Computed values

tetragonal Cr2SiB2 (P-4m2, No. 115) by r2SCAN meta-GGA → density 5.34 g/cm³, cohesive energy 5.10 eV/atom, states at Fermi level 0.496 per eV per atom
orthorhombic Ga3Al4SbAs4P2 (Imm2, No. 44) by r2SCAN meta-GGA → bulk modulus 75 GPa
tetragonal CaGaAlTe4 (I-4, No. 82) by r2SCAN+rVV10 → shear modulus 9 GPa, Young's modulus 25 GPa
tetragonal Li2PbHgTe4 (I-42m, No. 121), point defect Cu_i by r2SCAN+rVV10 (remark: with one Li atom pushed out of its site) → volume that one added Cu atom takes up 5.7 Å³
rhombohedral LiAsF6 (R-3, No. 148) by r2SCAN meta-GGA → formation energy -2.56 eV per atom
(131)-oriented orthorhombic Pb2TiO2F4 surface (Aea2, No. 41) by r2SCAN meta-GGA → surface energy 0.53 J/m²
tetragonal OsIr (P4/nmm, No. 129) by r2SCAN meta-GGA → density 22.49 g/cm³, energy above competing phases 48 meV/atom, cohesive energy 7.59 eV/atom, states at Fermi level 0.75 per eV per atom
monoclinic BaVReO7 (P2_1, No. 4) by r2SCAN meta-GGA → bulk modulus 21 GPa
trigonal ordered Hf1.5Zr1.5Mo2N3S4Br2F (P3, No. 143), point defect P_S by the study of a defect (r2SCAN+rVV10, against HSE06's band edges) → defect's formation energy in mid-gap, under the growth that favours it 2.45 eV
trigonal Ba3H2Si2O6 (P-3m1, No. 164) by r2SCAN+rVV10 → formation energy -2.58 eV per atom
cubic KWO3 (Pm-3m, No. 221) by r2SCAN meta-GGA → shear modulus 137 GPa, Young's modulus 342 GPa
hexagonal Ti3C (P-6m2, No. 187), NM calculation by r2SCAN meta-GGA → volume 14.3 Å³ per atom
tetragonal Ni12Ga4B (P4/mmm, No. 123) by GGA-PBEsol → bulk modulus 208 GPa
monoclinic In12Ga11Si2P23 (Cm, No. 8) by r2SCANh → calculated band gap with spin-orbit coupling 1.40 eV, density 4.41 g/cm³, energy above competing phases 55 meV/atom
tetragonal RuNbO4 (I4_1md, No. 109), point defect V_O^0, oxygen-rich environment by r2SCAN meta-GGA → formation energy 4.31 eV
Hf3TaN2 (Cmcm) by r2SCAN meta-GGA → net magnetic moment 0.00 μB per atom
NaAg3Ge2O6 (P6322), gap: HSE06, wavelength: 589, thickness: 500 by r2SCAN with independent particles and HSE06's gap, at long wavelengths → long-wave refractive index by independent particles 2.22, long-wave birefringence by independent particles 0.034
(10-14)-oriented rhombohedral CaAl3 surface (R-3m, No. 166) by r2SCAN meta-GGA → work function 3.11 eV
hexagonal CaYGa4 (P6/mmm, No. 191) by r2SCAN meta-GGA → volume 21.9 Å³ per atom
orthorhombic AlSi4C4N (Pmc2_1, No. 26), point defect Cu_i by r2SCAN, against HSE06's band edges → defect's donor level, below the conduction-band bottom 0.29 eV, defect's deepest level, from the nearer band edge 0.29 eV, defect's acceptor level, above the valence-band top 3.18 eV
hexagonal BaCoSi3O9 (P-6c2, No. 188) by r2SCAN meta-GGA → volume 12.7 Å³ per atom
hexagonal RuAl2 (P6_222, No. 180) by r2SCAN meta-GGA → volume 13.8 Å³ per atom
rhombohedral Ca2Fe6O11 (R32, No. 155) by r2SCAN+U → volume 11.8 Å³ per atom
monoclinic Li8TlBi2InO12 (P2, No. 3) by r2SCAN meta-GGA → density 6.46 g/cm³, energy above competing phases 20 meV/atom, cohesive energy 3.96 eV/atom
(100)-oriented tetragonal KCuSe2 surface (P4/mbm, No. 127) by r2SCAN meta-GGA → surface energy 0.22 J/m²
(221)-oriented L12 NiPt3 surface by r2SCAN meta-GGA → work function 5.14 eV
Y2Bi2Ni2ThO4 (I4/mmm), (105) surface by PET-MAD, on structures that it relaxed and DFT didn't (remark: on (105), C next to Y, O to Bi and Y) → barrier to splitting gaseous CO2 by a learned potential, which relaxed the structures 0.93 eV, barrier to splitting adsorbed CO2 by a learned potential, which relaxed the structures 1.73 eV, transition-state energy for splitting CO2 by a learned potential, which relaxed the structures 0.93 eV, energy of CO2's fragments side by side by a learned potential, which relaxed the structures 0.59 eV
Li3Y7Ge2S8 (P-1), (001) surface by r2SCAN meta-GGA → ionization potential 4.30 eV
tetragonal CuInTe2 (P4_12_12, No. 92) by r2SCAN+rVV10 → formation energy -0.26 eV per atom [experimental value: CuInTe2 (I-42d): formation enthalpy -107.1 kJ/mol]
CsMgI3 (P63/mmc), (10-10) surface by r2SCAN+rVV10 → ionization potential 5.52 eV
orthorhombic BaAuC6 (Pmm2, No. 25) by r2SCAN+rVV10 → net magnetic moment 0.00 μB per atom
monoclinic GdBi22Cu8ScO48 (C2, No. 5) by r2SCAN+U → density 8.47 g/cm³, energy above competing phases 82 meV/atom